cubic Ta₂CrCo (space group Fm3̄m, #225), with the lattice vectors of Ta₂CrRu / GAM / lowest ω_opt(Γ) (< 0 if imaginary) 155.9 cm-1